First-principles data

Q: What does GGA-PBEsol give for BaAl2ZrO6 (P21/c) (+2.4% biaxial strain in the (001) plane)?
A: The mean electron mass is 0.45 electron masses.

Task: estimate the r2SCAN+D3(BJ) result for PoBiBr (P3m1).
Answer: mean electron mass 0.14 electron masses